Computed values

Crystal; Space group; System; Theory; Remark; on-site spring constant k_min of titanium in the most compliant direction [eV/Å²]; Intermediate principal value of the onsite force-constant tensor Φ_ii of the titanium atom [eV/Å²]; on-site force constant of Ti along the stiffest direction [eV/Å²]
3C-SiC; F-43m; substitutional Ti impurity at the C site, defect charge +1, 1 unpaired spin, Ti shifted off its lattice site, akin to an interstitial-vacancy complex; GGA-PBEsol; "from a small supercell, whose images affect the defect strongly; sensitive to a small gap between the defect's levels"; 15.1; 30.7; 30.7